Calculated properties

Within LDA, PtSi2Zr in No. 51 is found to have a theoretical density of 8.949 g/cm3, a mean NN distance of 2.551 Å, a cell length a of 7.322 Å, a b of 3.638 Å, a cell length c of 4.771 Å and an avg. NN distance at the Zr site (12 neighbors) of 2.899 Å. CsMnP in No. 129 ((001)-layered antiferromagnetic order) was studied in LDA, where its calculated bandgap equals 0.00 eV. Within HSE06@PBE, a nanosheet of O2Pt (both in-plane lattice constants changed by -0.8%) is found to have a calculated minimum direct band gap of 3.828 eV. Within GGA-PBE, Br3CsTi in No. 194 ([1-100] axis strained uniaxially by +1%) is found to have a density of states within about 0.2 eV of the Fermi energy of 0.745 states/eV per atom, a spin polarization near the Fermi level of 82.81 %, a maximum local spin moment of 1.152 μB, a strain energy per atom of 0.052 meV per atom and a uniaxial tensile stress (negative in compression) of 0.154 GPa.